First-principles data

At the HSE level, the (010) surface of steedeite (Mn2NaH2Si3BO11) (top layer O, then 2 O, from the bulk band edges) shows an electron affinity of 1.6 eV.
According to r2SCAN with HSE06 band edges, selenium replacing sulfur in Mo3MgS4 (P-1) (2i site, fractional coordinates 0.21, 0.67, 0.2, growth regime where this defect forms most readily) has a formation energy with Fermi level at valence band top (charge 0) of 0.20 eV.
According to r²SCAN, Hf(i) migration in ordered zinc-blende GaInAs2 (q = +2) has a migration barrier (within the (0 0 1) plane) of 1.11 eV.
At the r²SCAN level, the (10-10) surface of HfZrSbP (P63mc) (ending in Sb (out of HfZrSb) over HfZr (out of HfZrSb) and 2 P) shows an outer atoms move out from slab middle (Sb) of 0.12 Å.